First-principles data

Ga3BN4 (Cm)
functional: r2SCAN with the gap of HSE06, with independent particles
k_film(532 nm): 0.00
thin-film refractive index (n) at λ = 532 nm: 2.29

Ba3Te2O9 (P63/mmc)
functional: r2SCAN with the gap of HSE06, with independent particles
k_film(532 nm): 0.00
thin-film refractive index (n) at λ = 532 nm: 1.92